{"compound": "bare GaAs(111)A(2×2) slab", "system": "neutral C atom on As's site, 1.66 nm² surface cell", "method": "r2SCAN+rVV10", "remark": "this method missed its lab check; a carrier lies partly on the slab's underside", "segregation energy from the sixth atomic layer to the second atomic layer (a fourfold site) (negative if favourable) [eV]": 0.05, "segregation energy from the sixth atomic layer to the second atomic layer (a threefold site) (negative if favourable) [eV]": 0.29, "segregation energy from the sixth atomic layer to the fourth atomic layer (negative if favourable) [eV]": 0.14}
{"compound": "clean GaAs(001)-β2(2×4)", "system": "neutral Al atom on Ga's site, 2.55 nm² cell", "method": "rev-vdW-DF2//r2SCAN+rVV10", "remark": "r2SCAN+rVV10 missed its lab check", "segregation energy from the sixth atomic layer to the second atomic layer (a fourfold site) (negative if favourable) [eV]": 0.06, "segregation energy from the sixth atomic layer to the second atomic layer (a threefold site) (negative if favourable) [eV]": 0.27, "segregation energy from the sixth atomic layer to the fourth atomic layer (negative if favourable) [eV]": 0.00}